Computed values

W3O8 [Cmmm] (-0.75% biaxial strain in the (001) plane) was studied in AM05, where its cell volume per atom equals 11.2 Å3/atom.